Simulation summary

crystal; symmetry; case; method; E_f [eV per atom]
TaWS2Se2; Cm; sheet, 1 layer; rVV10; -0.7